Calculated properties

## cubic nickel monoaluminide (NiAl) (space group Pm-3m), [001] step on the (110) surface, single-height unreconstructed steps separated by 6.1 Å terraces on (210), edge termination ranked second in stability by PBEsol at the centre of the chemical potential window, lowest coordination number 8 on Ni, 0.5 Al atoms missing per period with respect to bulk and terraces
r2SCAN+rVV10 on rescaled PBEsol geometries results
remark: this method missed its lab check
step formation energy per period (chemical potentials midway between the pure elements' limits): 983 meV
step formation energy per length (chemical potentials midway between the pure elements' limits): 344.1 meV/Å
step formation energy per period (Ni-rich, at pure Ni's chemical potential): 639 meV
step formation energy per period (Al-rich, at pure Al's chemical potential): 1328 meV